First-principles data

When Cu2C2N2SeS (Pc) (2:2 superlattice) is calculated with revTPSS, the CBM effective mass is 0.48 m0. We ran DFT (PBEsol) on IrFeHf2 (Fm-3m) and found that its formation energy per atom is -0.67 eV per atom. When Sc4CuAuZnAl (P3m1) (3 + 3 superlattice) is calculated with r2SCAN+SOC, the N(E) within ~0.4 eV of EF is 0.709 states/eV per atom. We ran r2SCAN meta-GGA on Nb5RuSiGe (Pmm2) (1 + 1 superlattice) and found that its N(E) within ~0.4 eV of EF is 0.493 states/eV per atom.